A sheet of BiSbTe3 (R3m) (1 layer) was studied in PBE+D3(BJ), where its mean electron mass equals 0.10 electron masses. Within vdW-DF-cx, an ultrathin sheet of YCl3 (C2/m) (2-layer stack) (remark: doubtful) is found to have a mean electron mass of 1.48 electron masses. HgZnCdMgTe4 (Aem2) was studied in GLLB-SC, where its mean electron mass equals 0.10 electron masses. AlInS3 (R3c) was studied in PBEsol, where its mean electron mass equals 0.14 electron masses.